Calculated properties

## YbAu₂ [I4/mmm], (110) facet, t_film = 12.9 Å
PBEsol results
surface energy γ: 0.86 J m⁻²

## CdHgS₂ [R3̄m], (101̄0) facet, t_film = 5.9 Å
PBEsol+D3(BJ) results
remark: doubtful: it includes the strain energy of another functional's geometry
surface energy γ: 0.49 J m⁻²

## Ba₂SrPd [Immm], (010) facet, t_film = 6.1 Å
rev-vdW-DF2 results
remark: doubtful: it includes the strain energy of another functional's geometry
surface energy γ: 0.41 J m⁻²

## SrAuCuGe₂ [I4̄m2], (100) facet, t_film = 10.9 Å
LDA results
remark: doubtful: it includes the strain energy of another functional's geometry
surface energy γ: 1.25 J m⁻²

## NiSe [P63/m], (0001) surface, 3.7 Å film
r2SCAN+rVV10 results
surface energy γ: 0.51 J m⁻²

## Pd₈Al₂Sb [C2/m], (100) facet, t_film = 19.8 Å
HSE03 results
remark: doubtful: it includes the strain energy of another functional's geometry
surface energy γ: 1.57 J m⁻²

## TlO₃Cl [R3m], (112̄0) facet, t_film = 11.9 Å
GAM results
remark: doubtful: it includes the strain energy of another functional's geometry
surface energy γ: 0.11 J m⁻²

## Ca₃TaN₃ [Cmcm], (001) facet, t_film = 10.2 Å
PBEsol results
surface energy γ: 0.81 J m⁻²